Simulation summary

B1 ZnO, +3.6% shear, axes [110] and [001] by DFT-LDA -> E(ε) − E(0) 3.426 meV atom⁻¹, τ_shear 3.281 GPa
zirconium sulfide ZrS3 (P21/m), -3.6% biaxial (001) strain at constant perpendicular cell length by PET-OMat-S+D3(BJ) (machine-learned potential) -> E(ε) − E(0) 26.21 meV atom⁻¹, average in-plane stress (tensile positive) -6.225 GPa